Calculated properties

| compound | space group | functional | linear specific heat coefficient including spin-orbit effects [mJ/(mol K²)] |
|---|---|---|---|
| Mo7TaHf4 | R-3m | PBEsol with the coupling to phonons, with spin-orbit coupling | 18.18 |
| Nb6Bi | P4/nmm | PBEsol with the coupling to phonons, with spin-orbit coupling | 38.64 |
| Bi2Pb2Pd | P4/nmm | PBEsol with the coupling to phonons, with spin-orbit coupling | 13.42 |
| OsSb3 | Im-3 | PBEsol with the coupling to phonons, with spin-orbit coupling | 15.92 |